Computed values

trigonal BSCl in P321, trigonal by optB86b-vdW → net magnetic moment 0.00 μB/atom
LaAg3Al4O12 in Im-3 by DFT-r2SCAN → net magnetic moment 0.00 μB/atom
orthorhombic PtSeCl in Pmmn, orthorhombic by rev-vdW-DF2 → net magnetic moment 0.00 μB/atom
trigonal TiSrTeO6 in P312, trigonal by DFT-r2SCAN → net magnetic moment 0.00 μB/atom
RbSn2As2 in P-3m1 by r²SCAN+rVV10 → net magnetic moment 0.00 μB/atom
Mn17Ge3As4 in P4mm by DFT-r2SCAN → net magnetic moment 0.21 μB/atom
Rh4Pt2Be5 in I4mm by DFT (LDA) → net magnetic moment 0.00 μB/atom
tetragonal V5Ge3 in I4/mcm, tetragonal by DFT-r2SCAN → net magnetic moment 0.00 μB/atom
K2NiF4-type ZrSr2O4 by r²SCAN0 → net magnetic moment 0.00 μB/atom
monoclinic PdBa2Ge in P21/m, monoclinic by DFT-r2SCAN → net magnetic moment 0.00 μB/atom
trigonal Ga4Cd2Y3Ge2 in P-3m1, trigonal by DFT-r2SCAN → net magnetic moment 0.00 μB/atom
monoclinic Cu2Mg3 in C2/m, monoclinic by DFT (LDA) → net magnetic moment 0.00 μB/atom
tetragonal In2Ag5Cu in P4/mmm, tetragonal by DFT-r2SCAN → net magnetic moment 0.00 μB/atom
Ti3Si4Se in I-4m2 by DFT-r2SCAN → net magnetic moment 0.00 μB/atom
tetragonal Cd3Pt5 in P4/mmm, tetragonal by BEEF-vdW → net magnetic moment 0.00 μB/atom
monoclinic V17Ca3O20 in C2/m, monoclinic by r²SCAN+U → net magnetic moment 0.00 μB/atom
rhombohedral TbRbS2 in R-3m, rhombohedral by DFT-r2SCAN (remark: 4f moments left out) → net magnetic moment 0.00 μB/atom
orthorhombic thorium nitride fluoride in Pnma, orthorhombic by optB86b-vdW → net magnetic moment 0.00 μB/atom
tetragonal CaBa2O2I2 in I4/mmm, tetragonal by DFT-r2SCAN → net magnetic moment 0.00 μB/atom
tetragonal AlLaSi in I41md, tetragonal by DFT-r2SCAN → net magnetic moment 0.00 μB/atom
rhombohedral ZrY5LuN6F2 in R3m, rhombohedral by r²SCAN+rVV10 → net magnetic moment 0.00 μB/atom
K4LiCuAs2 in C2/m by DFT-r2SCAN → net magnetic moment 0.00 μB/atom
hexagonal BiIn2 in P63/mmc, hexagonal by r²SCAN+rVV10 → net magnetic moment 0.00 μB/atom
tetragonal MoTaTe in P4/nmm, tetragonal by optB86b-vdW → net magnetic moment 0.00 μB/atom